Simulation summary

Task: estimate the r²SCAN+SOC result for Ta<sub>3</sub>W<sub>4</sub>Mo<sub>2</sub> (P-3m1).
Answer: DOS near E<sub>F</sub> (about ±0.2 eV) 0.406 states/eV per atom

Task: estimate the GGA-PBEsol result for the Ta<sub>2</sub>Rh (100) surface (I4/mcm) (12.5 Å thick film).
Answer: vacuum work function 4.15 eV

Q: What does GGA-PBEsol give for the FeRhCo<sub>2</sub> (100) surface (I-4m2) (7.2 Å thick film)?
A: The magnetic moment is 1.76 μB per atom.

Q: What does HISS give for a film with its surfaces parallel to the (001) planes of Y<sub>2</sub>O<sub>3</sub> (approx. thickness 13 Å, Gd instead of the outermost Y)?
A: The conduction band minimum below the vacuum level is 1.20 eV.

Q: What does r²SCAN give for the CaCoSb<sub>2</sub> (101) surface (P4/nmm) (7.8 Å thick film)?
A: The magnetic moment is 0.56 μB per atom.

Task: estimate the optB88-vdW result for the Ta<sub>8</sub>Ni (110) surface (I4/mmm) (20.2 Å thick film) (remark: doubtful: it includes the strain energy of another functional's geometry).
Answer: surface formation energy 2.80 J m⁻²

Task: estimate the HSE result for the TaWN<sub>2</sub> (110) surface (Cmc2<sub>1</sub>) (12.2 Å thick film) (remark: doubtful: it includes the strain energy of another functional's geometry).
Answer: surface formation energy 2.27 J m⁻²

Task: estimate the HSE result for the TiTaCo<sub>2</sub> (110) surface (P4/mmm) (6.0 Å thick film).
Answer: vacuum work function 4.32 eV

Task: estimate the GGA-PBEsol result for Mn substituting for Rh in RuRhCo (P3m1) (1 in 9).
Answer: DOS near E<sub>F</sub> (about ±0.4 eV) 1.327 states/eV per atom, spin polarisation of the electronic states near the Fermi level -7.39 % and largest atomic spin magnetic moment 2.310 Bohr magnetons

Task: estimate the r²SCAN+SOC result for a neutral Sr vacancy in SrNiGe3 (I4mm) (25-atom cell, from the pure elements) (remark: doubtful: it includes the strain energy of another functional's geometry).
Answer: energy of formation 3.27 eV

Q: What does PET-OMat-S (machine-learned potential) give for the Zr<sub>2</sub>TiGa<sub>2</sub> (100) surface (P4/mbm) (3.5 Å thick film)?
A: The surface formation energy is 1.94 J m⁻².

Task: estimate the GGA-PBEsol result for a neutral Au self-interstitial (Au<sub>i</sub>) in AuSn<sub>3</sub> (C2) (supercell of 32 atoms, under tin-rich conditions) (remark: doubtful).
Answer: energy of formation 0.80 eV

Q: What does r²SCAN-L give for Pd<sub>7</sub>SeTe<sub>8</sub> (Cm) (dopants far apart) (remark: doubtful: it includes the strain energy of another functional's geometry)?
A: The pair binding energy (negative = bound) is 0.053 eV.

Q: What does MS-B86bl give for Sn<sub>3</sub>PtS<sub>3</sub>Se<sub>5</sub> (P3m1)?
A: The computed largest eigenvalue gap in the neighborhood of the Fermi level is 0.447 eV and the computed occupied-unoccupied gap is 0.447 eV.

Q: What does r²SCAN give for a neutral Ba vacancy in Ba6ZrS8 (Fm-3m) (30-atom cell)?
A: The mean outward relaxation of the nearest neighbours around the defect is 0.114 Å and the maximum change in position of a host atom is 0.177 Å.

Q: What does MACE-MPA-0 (machine-learned potential) give for YFe<sub>4</sub>P<sub>12</sub> (Im-3)?
A: The G<sub>H</sub> is 113.7 GPa, the VRH-averaged elastic modulus E is 281.2 GPa, the elastic stiffness c11 is 357.1 GPa, the elastic stiffness c12 is 88.34 GPa, the elastic stiffness c44 is 101.7 GPa and the ν (Hill average) is 0.237.